Calculated properties

PBEsol gives Pb₄GeS₃Se₂ (I4mm) a ΔE_f of -0.5 eV per atom. LDA gives Sc₄Si₃GeO₁₄ (Pm) (remark: doubtful: it includes the strain energy of another functional's geometry) a ΔE_f of -3.3 eV per atom.